{"compound": "rutile TiO2", "space_group": "P42/mnm", "system": "Ga on Ti's site next to a vacancy of O, charge +1", "method": "r²SCAN", "remark": "such values missed their lab check", "O 1s binding energy shift relative to defect-free bulk in the initial-state approximation (single atom 3.8 Å from the defect centre) [eV]": 0.06, "O 1s binding energy shift relative to defect-free bulk in the initial-state approximation (single atom 4.3 Å from the defect centre) [eV]": 0.46, "O 1s binding energy shift relative to defect-free bulk in the initial-state approximation (single atom 4.9 Å from the defect centre) [eV]": 0.41, "O 1s binding energy shift relative to defect-free bulk in the initial-state approximation (single atom 5.1 Å from the defect centre) [eV]": -0.10, "O 1s binding energy shift relative to defect-free bulk in the initial-state approximation (single atom 6.2 Å from the defect centre) [eV]": 0.12}
{"compound": "bixbyite indium(III) oxide", "space_group": "#206", "system": "Si-for-In substitution complexed with a Ti-for-In substitution, charge +2, on the In site with 6 O at 2.13 to 2.23 Å", "method": "r²SCAN", "remark": "such values missed their lab check", "O 1s binding energy shift relative to defect-free bulk in the initial-state approximation (single atom 2.9 Å from the defect centre) [eV]": 0.58, "O 1s binding energy shift relative to defect-free bulk in the initial-state approximation (single atom 3.2 Å from the defect centre) [eV]": 0.92, "O 1s binding energy shift relative to defect-free bulk in the initial-state approximation (single atom 3.5 Å from the defect centre) [eV]": 0.85, "O 1s binding energy shift relative to defect-free bulk in the initial-state approximation (single atom 4.2 Å from the defect centre) [eV]": -0.08}
{"compound": "monoclinic hafnia", "space_group": "#14", "system": "Ca-for-Hf substitution complexed with a Li interstitial defect, charge -1", "method": "r²SCAN", "remark": "such values missed their lab check", "O 1s binding energy shift relative to defect-free bulk in the initial-state approximation (single atom 3.0 Å from the defect centre) [eV]": -0.45, "O 1s binding energy shift relative to defect-free bulk in the initial-state approximation (single atom 3.3 Å from the defect centre) [eV]": -0.65, "O 1s binding energy shift relative to defect-free bulk in the initial-state approximation (single atom 3.7 Å from the defect centre) [eV]": -0.09}
{"compound": "α-aluminum oxide", "system": "C-for-Al substitution complexed with a La-for-Al substitution, charge +1", "method": "r²SCAN", "remark": "such values missed their lab check", "O 1s binding energy shift relative to defect-free bulk in the initial-state approximation (single atom 2.9 Å from the defect centre) [eV]": -0.23, "O 1s binding energy shift relative to defect-free bulk in the initial-state approximation (single atom 3.0 Å from the defect centre) [eV]": 0.09, "initial-state O 1s BE shift vs. pristine bulk (one atom at 3.2 Å from the defect center, lower-valued of 2 distinct environments there) [eV]": -1.10, "initial-state O 1s core-level binding energy shift relative to the pristine crystal for an atom 3.2 Å from the defect center (higher value of 2 inequivalent site types at that distance) [eV]": 0.46, "O 1s binding energy shift relative to defect-free bulk in the initial-state approximation (single atom 3.5 Å from the defect centre) [eV]": 0.14, "O 1s binding energy shift relative to defect-free bulk in the initial-state approximation (single atom 3.6 Å from the defect centre) [eV]": -0.22}
{"compound": "α-quartz germania", "system": "P-for-Ge substitution complexed with a vacancy on the O sublattice, charge -1", "method": "r²SCAN", "remark": "such values missed their lab check", "O 1s binding energy shift relative to defect-free bulk in the initial-state approximation (single atom 4.1 Å from the defect centre) [eV]": -1.78, "O 1s binding energy shift relative to defect-free bulk in the initial-state approximation (single atom 4.3 Å from the defect centre) [eV]": -0.47, "initial-state O 1s BE shift vs. pristine bulk (one atom at 4.5 Å from the defect center, lower-valued of 2 distinct environments there) [eV]": -1.84, "initial-state O 1s core-level binding energy shift relative to the pristine crystal for an atom 4.5 Å from the defect center (higher value of 2 inequivalent site types at that distance) [eV]": -0.71, "O 1s binding energy shift relative to defect-free bulk in the initial-state approximation (single atom 4.6 Å from the defect centre) [eV]": -0.64, "mean initial-state Ge 2p binding energy shift of 2 atoms at 5.3 Å from the defect centre, relative to the pristine crystal [eV]": -0.97}
{"compound": "bixbyite yttria", "system": "Al-for-Y substitution complexed with an O self-interstitial, charge +2, on the Y site with 6 O at 2.25 to 2.33 Å", "method": "r²SCAN", "remark": "such values missed their lab check", "O 1s binding energy shift relative to defect-free bulk in the initial-state approximation (single atom 4.3 Å from the defect centre) [eV]": 0.44}
{"compound": "monoclinic zirconium dioxide", "system": "Si-for-Zr substitution complexed with a Ta-for-Zr substitution, charge -1", "method": "r²SCAN", "remark": "such values missed their lab check", "initial-state O 1s BE shift vs. pristine bulk (one atom at 1.5 Å from the defect center, lower-valued of 2 distinct environments there) [eV]": -0.42, "initial-state O 1s core-level binding energy shift relative to the pristine crystal for an atom 1.5 Å from the defect center (higher value of 2 inequivalent site types at that distance) [eV]": -0.16, "O 1s binding energy shift relative to defect-free bulk in the initial-state approximation (single atom 2.2 Å from the defect centre) [eV]": 0.15, "O 1s binding energy shift relative to defect-free bulk in the initial-state approximation (single atom 2.7 Å from the defect centre) [eV]": -0.02, "O 1s binding energy shift relative to defect-free bulk in the initial-state approximation (single atom 2.9 Å from the defect centre) [eV]": 0.03, "O 1s binding energy shift relative to defect-free bulk in the initial-state approximation (single atom 3.0 Å from the defect centre) [eV]": -0.01}
{"compound": "monoclinic gallium(III) oxide", "system": "S-for-O substitution complexed with a Zn-for-Ga substitution, charge +3, on the Ga site with 6 O at 1.94 to 2.08 Å and the O site with 4 Ga at 1.87 to 2.07 Å", "method": "r²SCAN", "remark": "such values missed their lab check", "O 1s binding energy shift relative to defect-free bulk in the initial-state approximation (single atom 2.0 Å from the defect centre) [eV]": 2.89, "O 1s binding energy shift relative to defect-free bulk in the initial-state approximation (single atom 2.1 Å from the defect centre) [eV]": 2.87, "mean initial-state O 1s binding energy shift of 2 atoms at 2.3 Å from the defect centre, relative to the pristine crystal [eV]": 1.29, "O 1s binding energy shift relative to defect-free bulk in the initial-state approximation (single atom 2.7 Å from the defect centre) [eV]": 0.78, "O 1s binding energy shift relative to defect-free bulk in the initial-state approximation (single atom 3.0 Å from the defect centre) [eV]": 1.56, "O 1s binding energy shift relative to defect-free bulk in the initial-state approximation (single atom 3.6 Å from the defect centre) [eV]": 1.47}